Relaxed structures from a DFT study of the reaction SiH2Cl* → SiH2* + Cl* (decomposition of an adsorbed fragment; the group's Cl moves to a surface Si atom that is three or more bonds from its site, and its Si atom bonds to a surface Si atom that is two bonds from its site) at the two atoms of one dimer (Si-SiH2Cl and Si-Cl) on otherwise clean Si(001)-2×1, strained by +1.5% in its plane

They can include metastable forms and reference structures, such as a clean host or a free molecule. Learned potentials proposed many of the starting structures, and made any amorphous part.

A slab (Cl2H36Si113), relaxed in r2SCAN+rVV10 with the first 64 atoms held:
151
Lattice="15.6054 0 0 0 15.6054 0 0 0 25" pbc="T T F"
H 1.951 0.807 6
H 5.852 0.807 6
H 9.753 0.807 6
H 13.655 0.807 6
H 1.951 3.094 6
H 5.852 3.094 6
H 9.753 3.094 6
H 13.655 3.094 6
H 1.951 4.708 6
H 5.852 4.708 6
H 9.753 4.708 6
H 13.655 4.708 6
H 1.951 6.996 6
H 5.852 6.996 6
H 9.753 6.996 6
H 13.655 6.996 6
H 1.951 8.61 6
H 5.852 8.61 6
H 9.753 8.61 6
H 13.655 8.61 6
H 1.951 10.897 6
H 5.852 10.897 6
H 9.753 10.897 6
H 13.655 10.897 6
H 1.951 12.511 6
H 5.852 12.511 6
H 9.753 12.511 6
H 13.655 12.511 6
H 1.951 14.798 6
H 5.852 14.798 6
H 9.753 14.798 6
H 13.655 14.798 6
Si 1.951 1.951 6.955
Si 5.852 1.951 6.955
Si 9.753 1.951 6.955
Si 13.655 1.951 6.955
Si 1.951 5.852 6.955
Si 5.852 5.852 6.955
Si 9.753 5.852 6.955
Si 13.655 5.852 6.955
Si 1.951 9.753 6.955
Si 5.852 9.753 6.955
Si 9.753 9.753 6.955
Si 13.655 9.753 6.955
Si 1.951 13.655 6.955
Si 5.852 13.655 6.955
Si 9.753 13.655 6.955
Si 13.655 13.655 6.955
Si 0 1.951 8.3
Si 3.901 1.951 8.3
Si 7.803 1.951 8.3
Si 11.704 1.951 8.3
Si 0 5.852 8.3
Si 3.901 5.852 8.3
Si 7.803 5.852 8.3
Si 11.704 5.852 8.3
Si 0 9.753 8.3
Si 3.901 9.753 8.3
Si 7.803 9.753 8.3
Si 11.704 9.753 8.3
Si 0 13.655 8.3
Si 3.901 13.655 8.3
Si 7.803 13.655 8.3
Si 11.704 13.655 8.3
Si 15.548 -0.001 9.638
Si 3.947 3.907 9.648
Si 7.766 3.907 9.647
Si 3.936 7.795 9.633
Si 7.764 7.798 9.638
Si 11.758 7.791 9.614
Si 15.572 7.801 9.624
Si 3.937 11.709 9.628
Si 7.768 11.706 9.625
Si 11.761 11.72 9.628
Si 15.585 11.709 9.647
Si 11.715 3.908 9.668
Si 15.572 3.9 9.654
Si 3.933 15.602 9.66
Si 7.768 15.602 9.662
Si 11.719 15.596 9.658
Si 9.779 7.775 10.837
Si 9.766 11.736 10.839
Si 1.922 0 10.883
Si 1.963 3.907 10.898
Si 9.722 3.932 10.942
Si 1.943 7.802 10.866
Si 1.971 11.699 10.898
Si 9.742 15.579 10.942
Si 5.849 11.715 11.048
Si 5.863 3.913 11.097
Si 13.647 3.893 11.098
Si 5.841 7.781 11.076
Si 13.664 7.8 11.051
Si 13.672 11.724 11.082
Si 5.855 15.599 11.119
Si 13.638 15.599 11.091
Si 9.849 9.753 12.026
Si 1.944 1.947 12.198
Si 9.734 1.953 12.221
Si 1.97 5.868 12.184
Si 1.997 9.737 12.184
Si 1.943 13.658 12.198
Si 9.694 5.905 12.254
Si 9.735 13.61 12.257
Si 5.832 9.762 12.399
Si 13.683 9.75 12.429
Si 13.646 1.937 12.5
Si 5.851 1.964 12.498
Si 5.859 5.854 12.522
Si 13.648 5.865 12.462
Si 5.852 13.623 12.505
Si 13.638 13.66 12.511
Si 7.987 9.746 13.374
Si 11.61 9.767 13.596
Si 0.112 1.834 13.73
Si 11.577 1.854 13.733
Si 3.783 2.049 13.72
Si 7.906 2.05 13.744
Si 3.772 5.798 13.701
Si 0.109 5.902 13.68
Si 11.588 5.92 13.705
Si 0.128 9.713 13.665
Si 3.805 9.805 13.702
Si 3.782 13.55 13.719
Si 11.558 13.667 13.746
Si 0.11 13.767 13.732
Si 7.9 5.888 13.829
Si 7.884 13.507 13.813
Si 1.023 3.876 14.436
Si 1.041 11.732 14.434
Si 10.676 3.9 14.461
Si 2.912 15.602 14.456
Si 8.779 15.586 14.481
Si 3.224 7.802 14.846
Si 10.909 7.89 14.838
Si 0.807 7.811 14.9
Si 8.505 8.003 14.875
Si 8.586 11.453 14.891
Si 10.985 11.65 14.867
Si 3.236 3.923 15.087
Si 8.47 3.935 15.091
Si 3.258 11.678 15.094
Si 0.682 15.603 15.145
Si 10.997 15.576 15.059
H 0.296 7.818 16.3
H 6.338 9.779 16.345
H 11.512 11.568 16.26
Si 7.827 9.742 16.409
Cl 3.922 7.78 16.807
Cl 11.682 7.953 16.774
H 8.249 9.732 17.838

A slab (Cl2H34Si113), relaxed in r2SCAN+rVV10 with the first 64 atoms held:
149
Lattice="15.6054 0 0 0 15.6054 0 0 0 25" pbc="T T F"
H 1.951 0.807 6
H 5.852 0.807 6
H 9.753 0.807 6
H 13.655 0.807 6
H 1.951 3.094 6
H 5.852 3.094 6
H 9.753 3.094 6
H 13.655 3.094 6
H 1.951 4.708 6
H 5.852 4.708 6
H 9.753 4.708 6
H 13.655 4.708 6
H 1.951 6.996 6
H 5.852 6.996 6
H 9.753 6.996 6
H 13.655 6.996 6
H 1.951 8.61 6
H 5.852 8.61 6
H 9.753 8.61 6
H 13.655 8.61 6
H 1.951 10.897 6
H 5.852 10.897 6
H 9.753 10.897 6
H 13.655 10.897 6
H 1.951 12.511 6
H 5.852 12.511 6
H 9.753 12.511 6
H 13.655 12.511 6
H 1.951 14.798 6
H 5.852 14.798 6
H 9.753 14.798 6
H 13.655 14.798 6
Si 1.951 1.951 6.955
Si 5.852 1.951 6.955
Si 9.753 1.951 6.955
Si 13.655 1.951 6.955
Si 1.951 5.852 6.955
Si 5.852 5.852 6.955
Si 9.753 5.852 6.955
Si 13.655 5.852 6.955
Si 1.951 9.753 6.955
Si 5.852 9.753 6.955
Si 9.753 9.753 6.955
Si 13.655 9.753 6.955
Si 1.951 13.655 6.955
Si 5.852 13.655 6.955
Si 9.753 13.655 6.955
Si 13.655 13.655 6.955
Si 0 1.951 8.3
Si 3.901 1.951 8.3
Si 7.803 1.951 8.3
Si 11.704 1.951 8.3
Si 0 5.852 8.3
Si 3.901 5.852 8.3
Si 7.803 5.852 8.3
Si 11.704 5.852 8.3
Si 0 9.753 8.3
Si 3.901 9.753 8.3
Si 7.803 9.753 8.3
Si 11.704 9.753 8.3
Si 0 13.655 8.3
Si 3.901 13.655 8.3
Si 7.803 13.655 8.3
Si 11.704 13.655 8.3
Si 15.55 -0.001 9.637
Si 3.947 3.907 9.647
Si 7.766 3.907 9.646
Si 3.929 7.794 9.635
Si 7.758 7.798 9.635
Si 11.755 7.791 9.614
Si 15.572 7.8 9.625
Si 3.939 11.709 9.627
Si 7.774 11.707 9.628
Si 11.762 11.72 9.629
Si 15.588 11.708 9.647
Si 11.715 3.908 9.667
Si 15.574 3.901 9.654
Si 3.935 15.603 9.658
Si 7.769 15.601 9.663
Si 11.715 15.596 9.661
Si 9.772 7.771 10.834
Si 1.924 0.001 10.879
Si 1.965 3.908 10.898
Si 9.722 3.932 10.941
Si 1.938 7.803 10.876
Si 1.975 11.699 10.897
Si 9.773 11.733 10.851
Si 13.662 7.799 11.049
Si 5.852 11.716 11.046
Si 9.739 15.576 10.952
Si 5.864 3.913 11.095
Si 13.647 3.894 11.093
Si 5.836 7.78 11.074
Si 13.673 11.724 11.08
Si 5.855 15.6 11.118
Si 13.639 15.601 11.087
Si 9.846 9.746 12.028
Si 1.945 1.946 12.194
Si 9.728 1.955 12.22
Si 1.972 5.867 12.195
Si 2.001 9.738 12.194
Si 1.947 13.66 12.193
Si 9.69 5.905 12.252
Si 9.731 13.602 12.277
Si 5.83 9.761 12.393
Si 13.68 9.75 12.424
Si 13.65 1.94 12.495
Si 5.85 1.966 12.496
Si 5.86 5.853 12.52
Si 13.64 5.865 12.459
Si 5.851 13.626 12.503
Si 13.651 13.662 12.505
Si 7.98 9.74 13.37
Si 11.615 9.762 13.595
Si 0.114 1.834 13.724
Si 11.579 1.875 13.722
Si 3.783 2.052 13.718
Si 7.903 2.056 13.744
Si 3.778 5.791 13.704
Si 0.094 5.896 13.686
Si 11.583 5.924 13.702
Si 0.114 9.718 13.671
Si 3.813 9.81 13.705
Si 3.782 13.55 13.716
Si 11.581 13.675 13.747
Si 0.118 13.77 13.727
Si 7.899 5.892 13.829
Si 7.876 13.507 13.819
Si 1.019 3.876 14.438
Si 1.039 11.731 14.435
Si 2.913 -0.001 14.451
Si 10.665 3.909 14.456
Si 8.751 15.591 14.487
Si 0.831 7.81 14.84
Si 3.243 7.801 14.841
Si 10.908 7.889 14.842
Si 10.961 11.657 14.8
Si 8.504 8.003 14.875
Si 8.579 11.451 14.886
Si 10.978 15.591 15.014
Si 0.684 0 15.143
Si 3.234 3.921 15.092
Si 8.46 3.94 15.097
Si 3.258 11.68 15.094
H 6.344 9.782 16.344
Si 7.832 9.742 16.409
Cl 3.942 7.776 16.8
Cl 11.674 7.938 16.779
H 8.255 9.732 17.838

A slab (Cl2H34Si113), relaxed in r2SCAN+rVV10 with the first 64 atoms held:
149
Lattice="15.6054 0 0 0 15.6054 0 0 0 25" pbc="T T F"
H 1.951 0.807 6
H 5.852 0.807 6
H 9.753 0.807 6
H 13.655 0.807 6
H 1.951 3.094 6
H 5.852 3.094 6
H 9.753 3.094 6
H 13.655 3.094 6
H 1.951 4.708 6
H 5.852 4.708 6
H 9.753 4.708 6
H 13.655 4.708 6
H 1.951 6.996 6
H 5.852 6.996 6
H 9.753 6.996 6
H 13.655 6.996 6
H 1.951 8.61 6
H 5.852 8.61 6
H 9.753 8.61 6
H 13.655 8.61 6
H 1.951 10.897 6
H 5.852 10.897 6
H 9.753 10.897 6
H 13.655 10.897 6
H 1.951 12.511 6
H 5.852 12.511 6
H 9.753 12.511 6
H 13.655 12.511 6
H 1.951 14.798 6
H 5.852 14.798 6
H 9.753 14.798 6
H 13.655 14.798 6
Si 1.951 1.951 6.955
Si 5.852 1.951 6.955
Si 9.753 1.951 6.955
Si 13.655 1.951 6.955
Si 1.951 5.852 6.955
Si 5.852 5.852 6.955
Si 9.753 5.852 6.955
Si 13.655 5.852 6.955
Si 1.951 9.753 6.955
Si 5.852 9.753 6.955
Si 9.753 9.753 6.955
Si 13.655 9.753 6.955
Si 1.951 13.655 6.955
Si 5.852 13.655 6.955
Si 9.753 13.655 6.955
Si 13.655 13.655 6.955
Si 0 1.951 8.3
Si 3.901 1.951 8.3
Si 7.803 1.951 8.3
Si 11.704 1.951 8.3
Si 0 5.852 8.3
Si 3.901 5.852 8.3
Si 7.803 5.852 8.3
Si 11.704 5.852 8.3
Si 0 9.753 8.3
Si 3.901 9.753 8.3
Si 7.803 9.753 8.3
Si 11.704 9.753 8.3
Si 0 13.655 8.3
Si 3.901 13.655 8.3
Si 7.803 13.655 8.3
Si 11.704 13.655 8.3
Si 15.578 0 9.65
Si 15.541 3.901 9.639
Si 3.954 7.794 9.626
Si 7.782 7.799 9.633
Si 11.778 7.791 9.625
Si 15.596 7.8 9.641
Si 3.914 11.711 9.635
Si 7.751 11.705 9.634
Si 11.746 11.718 9.624
Si 15.554 11.708 9.632
Si 3.963 15.603 9.646
Si 3.924 3.905 9.655
Si 7.747 3.907 9.655
Si 11.701 3.909 9.662
Si 7.785 15.602 9.654
Si 11.738 15.596 9.664
Si 9.793 7.778 10.841
Si 9.755 11.732 10.842
Si 1.977 0.001 10.88
Si 1.915 3.901 10.881
Si 9.709 3.931 10.939
Si 1.986 7.8 10.88
Si 1.923 11.705 10.881
Si 9.754 15.58 10.939
Si 5.836 3.912 11.114
Si 13.623 3.898 11.088
Si 5.861 7.781 11.06
Si 13.689 7.8 11.076
Si 5.822 11.718 11.064
Si 13.647 11.715 11.074
Si 5.881 15.601 11.103
Si 13.666 15.601 11.103
Si 9.851 9.755 12.04
Si 1.944 1.95 12.189
Si 9.733 1.953 12.219
Si 1.945 5.851 12.189
Si 1.968 9.753 12.187
Si 1.942 13.656 12.188
Si 9.692 5.903 12.25
Si 9.729 13.609 12.252
Si 5.828 9.746 12.396
Si 13.699 9.759 12.449
Si 5.847 1.95 12.501
Si 13.644 1.952 12.497
Si 5.859 5.871 12.524
Si 13.662 5.853 12.478
Si 5.845 13.642 12.506
Si 13.641 13.647 12.502
Si 7.979 9.742 13.38
Si 11.622 9.762 13.612
Si 3.775 1.849 13.72
Si 11.574 1.858 13.733
Si 7.906 2.044 13.743
Si 0.111 2.051 13.719
Si 0.116 5.748 13.722
Si 11.589 5.912 13.695
Si 3.776 5.959 13.717
Si 3.808 9.65 13.71
Si 0.135 9.856 13.708
Si 0.111 13.546 13.72
Si 11.56 13.678 13.732
Si 3.773 13.761 13.714
Si 7.902 5.891 13.83
Si 7.877 13.519 13.812
Si 2.898 3.905 14.446
Si 1 7.802 14.444
Si 2.911 11.7 14.433
Si 0.99 15.602 14.445
Si 10.664 3.9 14.46
Si 8.793 15.588 14.484
Si 10.922 7.873 14.846
Si 10.969 11.665 14.843
Si 8.519 8.002 14.879
Si 8.566 11.461 14.886
Si 3.219 0.001 15.135
Si 0.669 3.899 15.135
Si 8.457 3.933 15.094
Si 3.232 7.808 15.13
Si 0.685 11.698 15.129
Si 11.013 15.576 15.068
Si 7.856 9.741 16.419
H 6.365 9.758 16.369
Cl 11.683 7.86 16.781
Cl 11.703 11.628 16.787
H 8.287 9.739 17.845
